- Be1 Ge2 N4 Zn1 (I-4, no. 82): HSE06 calculated direct gap E_g^dir 3.83 eV, calculated band-gap energy (incl. SOC) 3.83 eV
- Fr2PdBr5 (P4/mmm): HSE06 calculated direct gap E_g^dir 1.20 eV
- Ba1 S8 Si2 Y2 (Cc, no. 9): r²SCAN calculated direct gap E_g^dir 3.20 eV
- Ba2 O6 Pr1 Ru1 (C2/m, no. 12): HSE06 (remark: 4f levels left out) calculated direct gap E_g^dir 2.46 eV